First-principles data

With r2SCAN+rVV10, we obtain for a top Mn atom (originally bonded to 5 Cl) carrying 2 CF3COO (the surface has 2 Cl fewer) on (10-14) surface of MnCl$_{2}$ (1.58 nm² supercell) a Bader charge of the Mn atom of 1.49 e, a total Bader charge of the ligands of -1.64 e, an outward displacement of the Mn atom of 0.49 Å, a length of the Mn atom's shortest bond to the surface of 2.41 Å and a number of the Mn atom's remaining bonds to the surface of 3.

With r²SCAN, we obtain for a Mn$_{i}$ center in Ga$_{7}$AlAs$_{8}$ (F-43m) (chemically ordered alloy) a Bader charge of the Mn atom (defect charge +2) of 0.92 e and a Bader charge of the Mn atom (defect charge +1) of 0.78 e.